Computed values

| crystal | system | functional | remark | C_Q(¹¹⁵In) [MHz] |
|---|---|---|---|---|
| amorphous InGaZnO4 quenched at 270 K/ps | In atom (bonded to 4 O; to 5 O without the defect; 3.31 Å from the defect) at interstitial H (charge -1; as H on metal; nearest metals Ga at 1.7 Å, In at 2.0 Å, In at 2.7 Å, Ga at 3.1 Å and Ga at 3.1 Å) | HSE06 on r2SCAN geometries | such values missed their lab check, which had only other elements; a learned potential made the glass; usually not the lowest form at this charge | 311 |